[AM05] cubic TiCo intermetallic (Pm-3m, #221): calculated E_gap = 0.00 eV [measured: band gap 0 eV (a metal, no gap)]